Calculated properties

Calculations on FeNi7 [Cmmm] (-2.4% uniaxial strain along [001]) with PET-OMat-S (machine-learned potential) yield a strain-induced change in total energy of 5.569 meV atom⁻¹ and a uniaxial stress (tension positive) of -7.112 GPa.
Calculations on tetragonal ordered CdSe0.2Te0.8 [I-4] (+1.5% uniaxial strain along [110]) with PET-OMat-S+D3(BJ) (machine-learned potential) yield a strain-induced change in total energy of 0.664 meV atom⁻¹ and a uniaxial stress (tension positive) of 0.433 GPa.
With PBE+D3(BJ), we obtain for rhombohedral Sb2SeTe2 [R3m] (-0.8% biaxial strain in the (0001) plane) a strain-induced change in total energy of 0.945 meV atom⁻¹ and a ⟨σ_∥⟩ (tension positive) of -0.623 GPa.
Calculations on monoclinic ordered InP0.375As0.625 [Pm] (+2% biaxial strain in the (001) plane, other dimensions held) with PET-OMat-S+D3(BJ) (machine-learned potential) yield a strain-induced change in total energy of 9.095 meV atom⁻¹ and a ⟨σ_∥⟩ (tension positive) of 2.533 GPa.
Calculations on rhombohedral ordered Sc0.5In0.5N [R-3m] (+2% biaxial strain in the (0001) plane, other dimensions held) with PBE yield a strain-induced change in total energy of 13.50 meV atom⁻¹ and a ⟨σ_∥⟩ (tension positive) of 8.361 GPa.
Calculations on trigonal ZrS2 [P-3m1] (-0.75% biaxial strain in the (0001) plane) with PET-OMat-S+D3(BJ) (machine-learned potential) yield a strain-induced change in total energy of 1.129 meV atom⁻¹ and a ⟨σ_∥⟩ (tension positive) of -1.112 GPa.
With PET-OMat-S (machine-learned potential), we obtain for GeSi5N8 [Pm] (+0.5% biaxial strain in the (010) plane) a strain-induced change in total energy of 0.889 meV atom⁻¹ and a ⟨σ_∥⟩ (tension positive) of 2.528 GPa.
With PBE+D3(BJ), we obtain for cubic CsI [Fm-3m] (+3% biaxial strain in the (001) plane, other dimensions held) a strain-induced change in total energy of 8.028 meV atom⁻¹ and a ⟨σ_∥⟩ (tension positive) of 0.674 GPa.